According to rev-vdW-DF2, an ordered monolayer of the carboxylic acid C7H6O2 (R-COOH → RCOO* + ½ H2, R = phenyl) on bare Al(111) (remark: this kind of calculation missed its lab check) has a SAM packing density with the lowest energy per adsorbate (3.63 vs 4.15 vs 4.84) of 4.84 molecules/nm².
According to PBE0-D3(BJ)/SMD//B3LYP-D4 with 12 explicit outer waters, the aqueous equilibrium [Ce(H2O)8]³⁺ + C9H6NO⁻ ⇌ [Ce(C9H6NO)(H2O)6]²⁺ + 2 H2O (ligand, in any protonation state: 8-hydroxyquinolinate) (remark: the same calculation in ωB97M-V/SMD missed its lab check; the method's mean absolute error on like measurements is 3.3 log units) has a log10 K_assoc at T = 25 °C of 9.5.
According to HSE06, a complex of a substitutional sulfur impurity at the oxygen site and interstitial copper in monoclinic hafnium dioxide (charge +2, spin 1/2, on the O site with 3 Hf at a mean 2.08 Å, about C1 symmetry, nucleus: Hf with 7 O at 2.04 to 2.20 Å, 3.0 Å from the atom with the most spin) (remark: hardly checked against measurements for such a metal; the isotropic part lacks core polarization) has a principal component of A(¹⁷⁷Hf) with the smallest absolute value of -2.91 MHz, a ¹⁷⁷Hf A-tensor eigenvalue of intermediate magnitude of -3.64 MHz and a ¹⁷⁷Hf A-tensor eigenvalue of largest magnitude of -3.84 MHz.
At the RPBE ΔSCF on r2SCAN+rVV10 geometries level, a surface Si atom (bonded to 4 Ni, and to S of the adsorbate; level with the adsorbate-free surface's top heavy atom) beside reacted BuSH (split into C4H9S (on Si) and H (on Si)) on clean NiSi(010) surface (indexed in Pnma with b as the shortest axis) (coverage 0.89 per nm²) (remark: its lab check passed, but had no case like this; the thin slab distorts; the surface is metastable, as it has a lower form; other products may be lower) shows an EB(Si 2p3/2) (EF = 0, calibrated to one experimental line) of 99.54 eV and a Si 2p3/2 binding energy shift relative to the substrate peak of -0.14 eV.
At the harmonic transition-state theory on rev-vdW-DF2 level, the reaction (CH3)2NNH2* → CH3N(CH2)NH2* + H* on Ir(111) precovered with 1.9 (Cp) per nm² (1.61 nm² cell) (remark: this method missed its lab check on clean surfaces' barriers; the layer has a lower arrangement that the search missed; may be too fast, as any rise to the separated fragments isn't counted) shows a log10 of the forward rate constant in s⁻¹ at 200 °C of 5.9, a log10 of the forward rate constant in s⁻¹ at 300 °C of 7.1 and a log10 of the forward rate constant in s⁻¹ at 400 °C of 7.9.
At the ωB97X-D3(BJ) level, gaseous Hf(NHtBu)(OMe)3⁻ (doublet, anion of: (tert-butylamido)trimethoxohafnium) (remark: the ion is at best metastable) shows a zero-point energy EZP of 7.090 eV.
According to HSE06 on r2SCAN geometries, a Zn atom (bonded to 4 O; 3.50 Å from the defect) at interstitial H (charge -1; as a hydroxyl; nearest metals Ga at 2.3 Å, Ga at 2.3 Å, Zn at 3.0 Å, Ga at 3.0 Å and Ga at 3.1 Å) in amorphous gallium zinc oxide with an atomic Ga:Zn ratio of 5:1 (remark: such values missed their lab check; a learned potential made the glass; the structure isn't a minimum in HSE06; metals trap two of the electrons) has a ⁶⁷Zn quadrupolar coupling constant C_Q of 39.8 MHz.
At the PBEsol ΔSCF on r2SCAN+rVV10 geometries level, an O atom (in C2H4O; bonded to C, and to Si of the surface) of reacted MeCHO (turned into C3H7O (with CH3 from the slab, on Si)) on amorphous SiO2 surface with OSiMe3 and OH densities of 2.1 and 2.1 nm⁻², respectively (coverage 0.69 per nm²) (remark: its lab check passed, but had no case like this; one small patch, and a learned potential made the glass; the surface is metastable, as it has a lower form; other products may be lower) shows an O 1s core-level binding energy (CLBE, from the surface's pre-adsorption vacuum level, aligned to one measured peak) of 536.64 eV and an O 1s binding energy shift relative to the substrate peak of -0.91 eV.
According to r2SCAN ΔSCF on r2SCAN+rVV10 geometries, an O atom (bonded to As and Ga of the surface) of adsorbed atomic O on clean In0.5Ga0.5As(110) (coverage 0.69 per nm²) (remark: its lab check passed, but had no case like this; the alloy is an ordered stand-in; a bond of the surface opens) has an O 1s core-level binding energy (CLBE, from the surface's pre-adsorption vacuum level, aligned to one measured peak) of 534.75 eV.
At the r2SCAN+rVV10 level, the etch step *Ti + *OH + HI(g) → *Ti-I + H2O(g) (HI turning OH into H2O) on hydroxylated anatase TiO2(001) with 4.7 μ1-OH per nm² (1.28 nm² cell) (remark: the saddle covers only a later part of the step; the saddle may be that of another motion) shows a Ti-I separation at the saddle point (bond formed in the reaction) of 4.02 Å, an O-H separation at the saddle point (bond formed in the reaction) of 1.02 Å, an interatomic I-H distance in the activated complex (bond cleaved by the reaction) of 2.25 Å, an interatomic O-Ti distance in the activated complex (bond cleaved by the reaction) of 1.93 Å and a lower bound on the imaginary-mode wavenumber of the transition state of 33 cm^-1.
According to LAK on r2SCAN geometries, an O atom (bonded to 3 In; 1.79 Å from the defect) at interstitial H (charge +1; as a hydroxyl; nearest metals In at 2.4 Å, In at 2.6 Å, In at 2.7 Å, In at 2.8 Å and In at 3.1 Å) in amorphous InGaZnO_x (In/Ga/Zn molar ratio 10/1/1) (remark: such values missed their lab check; a learned potential made the glass) has a ¹⁷O quadrupolar coupling constant C_Q of 3.53 MHz.
According to HSE06, a complex of a substitutional aluminum impurity at the zirconium site and a substitutional lanthanum impurity at the zirconium site in monoclinic zirconium oxide (charge -1, spin 1/2, about C1 symmetry, nucleus: O with 3 Zr at 2.05 to 2.14 Å, 4.8 Å from the atom with the most spin) (remark: this charge is never the stable one) has a ¹⁷O A-tensor eigenvalue of smallest magnitude of -1.26 MHz, an intermediate-magnitude principal value of the ¹⁷O hyperfine tensor of -1.38 MHz, a ¹⁷O principal hyperfine coupling constant (largest in magnitude) of -10.2 MHz and a core-polarization contribution to the ¹⁷O isotropic hyperfine coupling constant of 2.29 MHz.
At the ωB97M-V/C-PCM//B3LYP-D4 level, the aqueous reaction SiF3(NHBH2) + H2O → BH2(NH2) + SiF3(OH) (undissociated molecules at 1 mol/L in pure water, no explicit solvent) (remark: checked against only a few measurements) shows a Gibbs free energy of reaction at 25 °C of -60.8 kJ/mol.
At the optB88-vdW//rev-vdW-DF2 level, Al(CH3)2Cl* decomposition to Al(CH3)2* + Cl* over Al/Co-terminated CoAl(110) with 17.6 atoms/nm² of predeposited cobalt (0.91 nm² cell) (remark: the same calculation in rev-vdW-DF2 missed its lab check on clean surfaces' barriers; no saddle, as the path falls straight to the products; a reactant or product has no intact minimum; further bonds break past the saddle) shows an E_max of the proposed path vs. gas-phase reactant of -1.79 eV.
According to r2SCAN, a normal Si-N bond near the interface of a nitrided SiO2 layer on the polar faces of 4H-SiC (0.3 Å into the amorphous SiO2 from interface 1, the Si face, (0001), of 4H-SiC against nitrided SiO2, total charge 0, reaction: Si-N + NH3 → Si-NH2 + H-N) (remark: one path at one site in one model; more than one step, with one saddle converged; not checked against measurements) has a relative energy of the transition state (zero: separated neutral site and NH3 gas molecule) of 3.14 eV.
At the r2SCAN level, a substitutional gadolinium impurity at the barium site in tetragonal barium titanium oxide (remark: the perfect host is probably unstable at 0 K) shows a Q_Bader(Gd), q = +1 of 2.23 e.
According to r2SCAN ΔSCF on r2SCAN+rVV10 geometries, a C atom (bonded to H, 2 C and Co; one of 5 alike) of intact adsorbed CoCp(CO)2 on clean α-Al2O3(0001) (coverage 0.73 per nm²) (remark: not checked against measurements) has a core-level C 1s binding-energy shift (relative to C bonded to H, 2 C and Co in gaseous CoCp(CO)2) of 0.00 eV and an initial-state part of the C 1s shift (relative to C bonded to H, 2 C and Co in gaseous CoCp(CO)2) of 0.83 eV.
According to rev-vdW-DF2, the band of the bend of NH bonded to two Si (the higher in wavenumber of 2 such; one mode per cell) at the reacting site before the step O-H* + SiMe3(NMe2) → O-SiMe3* + HNMe2 on β-Si3N4(0001) with 6.0 OH/nm² and 6.0 NH/nm² (1.5 nm² cell) (remark: such values missed their lab check in r2SCAN+rVV10) has a ν̃_harm of 1167 cm^-1.
At the HISS level, a silicon vacancy close to the Si(001)/Al2O3 interface (8.6 Å into the Si from interface 1, the upper (001) face of Si against Al2O3, at a site bonded to 4 Si) (remark: one site in one model; a nearby site is lower; a lower state of another sort isn't counted; the defect moves or rebonds away from this site; the same calculation in HSE06 missed its lab check) shows an effective Hubbard correlation energy U of the defect at charge 0 of 0.32 eV and an effective Hubbard correlation energy U of the defect at charge -1 of 0.61 eV.
According to r2SCAN+rVV10 on rev-vdW-DF2 geometries, an ordered monolayer of the carboxylic acid C7H5F9O2 (R-COOH → RCOO* + ½ H2, R = 1H,1H,2H,2H-perfluorohexyl) on bare Pt(111) (remark: not checked against measurements; a small difference, which magnifies errors) has a ΔE per added molecule (2.50 → 3.00 molecules/nm², ΔE < 0 favorable) of -0.9 eV and a ΔE per added molecule (3.00 → 3.75 molecules/nm², ΔE < 0 favorable) of -0.8 eV.
According to r2SCAN, substitutional Al on Si sites at the (114)[1-10] symmetric tilt grain boundary of C11b-WSi2 (substituting for Si 3.0 Å from the boundary plane, one solute atom per 0.82 nm²) (remark: not checked against measurements) has an energy of the segregated solute minus that of the solute on a substitutional site in bulk WSi2 of 0.15 eV.
According to optB88-vdW on rev-vdW-DF2 geometries, an ordered monolayer of the thiol C6HF5S (R-SH → RS* + ½ H2, R = pentafluorophenyl) on clean NiAl(110) surface (3.46 molecules per nm², 2 per cell) (remark: not checked against measurements; noisy by about 0.05 eV) has a work function of the bare surface of 4.89 eV.
At the rev-vdW-DF2 level, an ordered monolayer of the alcohol C18H38O (R-OH → RO* + H*, R = octadecyl, H* on a surface anion) on clean AlN(10-10) surface (2.59 molecules per nm², 2 per cell) shows a n(gauche) for the tail bonds of 0 per cell, a mean molecule–substrate bond count of 1 per molecule and a mean bond length between adsorbate O and surface Al of 1.75 Å.
According to optB86b-vdW on r2SCAN geometries, cadmium diffusing by the vacancy mechanism in Ni2Al3 in P-3m1 (starting from Cd on Ni's site and a vacancy of Ni, whose lowest pair has Cd moved to Al's site) (remark: the same calculation in r2SCAN missed its lab check; an upper bound) has an activation energy for diffusion with a frozen-in vacancy concentration of 2.06 eV.